Computed values

* SrSnTe2 [R-3m]: rSCAN (remark: doubtful: it includes the strain energy of another functional's geometry) formation enthalpy -1.08 eV atom⁻¹